compound; symmetry; method; result
MgC2O4; No. 14; r2SCAN meta-GGA; "field gradient Vzz (Mg) -2.61 ×10²¹ V/m²; field gradient's asymmetry (Mg) 0.39; quadrupole coupling size (Mg) 12.5 MHz; highest NQR line (Mg) 3.66 MHz; field gradient Vzz (C) 4.09 ×10²¹ V/m²; field gradient's asymmetry (C) 0.35"
manganese ruthenium zinc nitride (Mn2RuZnN); No. 123; r2SCAN meta-GGA; "field gradient Vzz (Mn) -8.27 ×10²¹ V/m²; field gradient's asymmetry (Mn) 0.56; quadrupole coupling size (Mn) 66.0 MHz; highest NQR line (Mn) 18.8 MHz; field gradient Vzz (Ru) -3.92 ×10²¹ V/m²; field gradient's asymmetry (Ru) 0.00"